{"compound": "H_Cu in Cu(100) (site depth 3.6 Å)", "system": "H at the side of the vacancy, vacancy formation included", "method": "rev-vdW-DF2", "h_H above the clean-surface top atomic plane [Å]": -3.55, "distance of H from the ideal lattice position [Å]": 1.70, "shortest d(H–Cu) [Å]": 1.81, "Bader effective charge of H [e]": -0.20, "maximal displacement magnitude among host atoms [Å]": 0.04}
{"compound": "subsurface H interstitial at the Rh(211) stepped surface", "system": "H areal density 1.4 nm⁻², energetically preferred site in the top 2.15 Å of the solid", "method": "rev-vdW-DF2", "h_H above the clean-surface top atomic plane [Å]": -1.98, "shortest d(H–Rh) [Å]": 1.82, "Bader effective charge of H [e]": -0.07}
{"compound": "activated complex for hydrogen diffusion into the silicon-terminated (011) face of PtSi", "system": "axes b < a < c, the most weakly bound atom of an adsorbed layer of 10.1 H atoms/nm² (8 per cell), with the others left on the surface, between its most stable site up to 2.37 Å deep and that 2.37 to 4.73 Å deep", "method": "rev-vdW-DF2", "h_H above the clean-surface top atomic plane [Å]": -3.65, "shortest d(H–Si) [Å]": 1.72, "shortest d(H–Pt) [Å]": 1.74, "nearest-neighbor H–H distance between this atom and the rest of the layer [Å]": 5.23, "Bader effective charge of H [e]": -0.29}